First-principles data

- monoclinic hafnium dioxide, Sr_{Hf}, charge -1, spin 1/2, about C1 symmetry, nucleus: Hf with 7 O at 2.03 to 2.28 Å, 3.89 Å from the atom with the most spin: DD-PBE0 on HSE06 geometries (remark: this charge is never the stable one; the isotropic part lacks core polarization) Hf-177 isotropic HFCC 7.28 MHz, ¹⁷⁷Hf anisotropic hyperfine parameter b (A∥ = a + 2b) 3.34 MHz